Calculated properties

1. gallium monotelluride, free-standing 2D crystal, using the GaSe cell parameters: HSE ionization energy 4.71 eV
2. RbSn2PCl6 (space group P4/mmm), +2.4% biaxial strain in the (100) plane, other dimensions held: GGA-PBEsol mean distance to the nearest neighbour 2.907 Å, shortest distance from P to its first shell of neighbours 3.787 Å, longest distance from P to its first shell of neighbours 4.080 Å
3. MnFe2PdNi12 (space group R-3m, no. 166): GGA-PBEsol density 9.310 g/cm³, mean distance to the nearest neighbour 2.466 Å, lattice constant a 4.974 Å, lattice constant c 24.40 Å, mean distance from the Pd site to its 12 nearest neighbours 2.508 Å
4. ordered Zn0.5Hg0.5Br2, free-standing 2D crystal, ε_biax = +2.4% in plane: LDA hole mass (harmonic mean over directions) 0.850 m_e
5. Rh2Co4Ni (space group Imm2), -2.4% biaxial strain in the (100) plane: GGA-PBE density of states within about 0.2 eV of the Fermi level 1.314 states/eV per atom, spin polarisation near the Fermi level -32.81 %, largest spin moment on one atom 1.782 μB, energy relative to the unstrained cell 18.29 meV/atom, mean in-plane stress, positive in tension -10.50 GPa
6. RuNiAl2 (space group P4/mmm, no. 123), uniaxial strain ε = +0.8% along [001]: RPBE calculated band gap 0.00 eV
7. tantalum monoarsenide (space group I41md, no. 109): WC volume 17.1 Å³/atom
8. Ga4TeSeS2, sheet, +2% biaxial strain in its plane: PBE0@PBE calculated smallest direct gap 2.838 eV
9. SrInSn (space group Pnma, no. 62): MACE-MPA-0 (machine-learned potential) formation energy -0.50 eV/atom
10. CuTlF4 (space group R-3m, no. 166): GGA-PBEsol density of states within about 0.2 eV of the Fermi level 0.617 states/eV per atom, spin polarisation near the Fermi level -79.21 %, largest spin moment on one atom 0.353 μB
11. titanium orthosilicate (space group Cmmm, no. 65): PW91 volume 9.4 Å³/atom
12. wurtzite GaAs (space group P63mc), -0.8% uniaxial strain along [1-100]: GGA-PBEsol energy relative to the unstrained cell 0.537 meV/atom, uniaxial stress, positive in tension -0.894 GPa
13. In5Al2NAs6 (space group Imm2, no. 44): LDA (remark: doubtful: it includes the strain energy of another functional's geometry) formation energy -0.19 eV/atom
14. Y2ScAlO6 (space group Fm-3m), at 20 GPa: GGA-PBE calculated smallest direct gap 2.725 eV
15. ordered GeS0.5Te0.5 (space group Cm, no. 8), (100) in-plane biaxial strain of -0.75%: LDA longest distance from Ge to its first shell of neighbours 3.076 Å, strain normal to the (100) plane 0.785 %
16. NbWCO (space group Pmma, no. 51): GGA-PBEsol density of states within about 0.2 eV of the Fermi level 0.507 states/eV per atom